First-principles data

Cu4Mo (space group #87) (on the lattice of MoNi4) was studied in DFT-HSE06, where its electronic DOS in a window of about ±0.2 eV centered on the Fermi energy equals 0.454 states/eV per atom.
nickel tungstate (space group #13) (-2% biaxial strain in the (001) plane) was studied in DFT-r2SCAN (remark: not the ground state), where its magnetic moment equals 0.33 μB per atom.
Within SCAN, CoSiZr (space group #129) is found to have an electronic DOS in a window of about ±0.4 eV centered on the Fermi energy of 0.624 states/eV per atom.
indium monosulfide (space group #58) (-4.5% biaxial strain in the (010) plane, other dimensions held) was studied in DFT-HSE06 (remark: doubtful: the result may owe much to the strain of another method's geometry), where its calculated energy gap equals 1.63 eV. Experiment gives unstrained InS (β, orthorhombic, Pnnm) a band gap of 2.07 eV (indirect).
HfNa2S3SeZn (space group #8) was studied in DFT-r2SCAN (remark: doubtful), where its hole effective mass (harmonic mean over directions) equals 1.372 m_e.
AlAs3Ga4N2 (space group #160) was studied in DFT-r2SCAN, where its crystal density equals 5.234 g/cm^3, its average distance from each atom to its closest neighbor equals 2.154 angstrom, its cell length a equals 3.666 angstrom, its lattice constant c equals 45.69 angstrom and its ⟨d⟩ from the N site to its 4 NNs equals 2.118 angstrom.
Cd2Pb2SSe3 (space group #156) was studied in DFT-PBEsol, where its one-third of the trace of the high-frequency dielectric tensor equals 8.124 and its n_avg (long-wavelength limit, mean over directions) equals 2.850.
Ga2In5P7 (space group Imm2) was studied in PET-OMat-S (machine-learned potential), where its volume per atom equals 24.8 Å³/atom.
Co2Ge2La (space group #139) was studied in SOGGA, where its volume per atom equals 16.4 Å³/atom.
Within DFT-PBEsol, CdMgS3Zn (space group #160) (-1% uniaxial strain along [11-20]) is found to have a lowest Γ-point phonon frequency excluding acoustic modes (imaginary reported as negative) of 43.02 cm^-1, a one-third of the trace of the high-frequency dielectric tensor of 5.423 and a n_avg (long-wavelength limit, mean over directions) of 2.329.
AgCr4NiTe8 (space group F-43m) was studied in PET-OMat-S (machine-learned potential), where its volume per atom equals 25.7 Å³/atom.
TaV3S4Se4 (space group P3m1) was studied in DFT (LDA) (remark: doubtful: it includes the strain energy of another functional's geometry), where its heat of formation equals -0.84 eV/atom.
Within DFT-r2SCAN, Al2As5BGaIn (space group #8) is found to have a lowest Γ-point phonon frequency excluding acoustic modes (imaginary reported as negative) of 55.88 cm^-1.
Within PET-OMat-S (machine-learned potential), Na3AuTe2 (space group R-3c) is found to have a compression modulus of 19 GPa.
Be3PbSSe2Te (space group #8) was studied in DFT-r2SCAN (remark: doubtful), where its hole effective mass (harmonic mean over directions) equals 0.614 m_e.
Within M08-SO, Cl2HLa (space group #160) is found to have a calculated energy gap of 7.98 eV.
Within DFT-r2SCAN, B6FeTi2 (space group #166) is found to have a heat of formation of -0.69 eV/atom.
Within DFT-r2SCAN, alpha-Zn2V2O7 (space group C2/c) (+2.25% shear strain between [010] and [100]) is found to have a lowest Γ-point phonon frequency excluding acoustic modes (imaginary reported as negative) of 73.28 cm^-1, a one-third of the trace of the high-frequency dielectric tensor of 4.149 and a n_avg (long-wavelength limit, mean over directions) of 2.037.
Within DFT-r2SCAN, HgSeTe3Zn3 (space group #25) (+2.25% shear strain between [100] and [010]) is found to have a lowest Γ-point phonon frequency excluding acoustic modes (imaginary reported as negative) of 27.16 cm^-1.
Heusler Ru2SiV (at 2.5 GPa) was studied in DFT-HSE06 (remark: not the ground state), where its electronic DOS in a window of about ±0.2 eV centered on the Fermi energy equals 0.418 states/eV per atom, its near-EF spin polarization equals 99.50 % and its largest single-site spin moment (m_max) equals 1.131 μB.
Within r2SCAN+rVV10, LaPRh (space group #109) is found to have an electronic DOS in a window of about ±0.2 eV centered on the Fermi energy of 0.521 states/eV per atom.
MgMn3SeTe3 (space group #5) was studied in DFT-HSE06, where its largest single-site spin moment (m_max) equals 4.444 μB.
Within DFT-PBEsol, CsLaSe2 (space group R-3m) is found to have a Debye temperature (elastic) of 195.1 K.
Within DFT-PBEsol, CGe3Si2 (space group #44) (at 20 GPa) is found to have a volume per atom of 15.3 Å³/atom.